orthorhombic Sr3PtAl2InSb2 in Amm2, No. 38 was studied in LDA, where its calculated bandgap equals 0.0 eV.
cubic SrMnIn3 in Pm-3m, No. 221 was studied in AK13, where its calculated bandgap equals 0.0 eV.
Within r²SCAN+SOC, monoclinic Ti2TaSiGe5 in C2, No. 5 is found to have a calculated bandgap of 0.0 eV.
Within HSE06+D3(BJ), trigonal ZrPt2Se3Te3 in P3m1, No. 156 is found to have a calculated bandgap of 0.0 eV.